{"formula": "Na2AgAuF4", "sg": "Pm", "xc": "DFT (LDA)", "remark": "doubtful: it includes the strain energy of another functional's geometry", "excess enthalpy over a mechanical mixture of P21/m NaAgF2 and P21/m NaAuF2 [meV atom⁻¹]": 15.02}